stannite SnHgCu2Se4, indium-for-tin substitution (InSn), sublattice concentration 1/5 by r²SCAN+SOC (remark: doubtful: it includes the strain energy of another functional's geometry) => substitution energy -0.56 eV